First-principles data

GePtTe (space group Pca2$_{1}$); Boltzmann transport at a constant relaxation time (r²SCAN's bands fitted to HSE06's, with spin-orbit coupling); complexity factor with 10²¹ holes per cm³ at 600 K: 9.2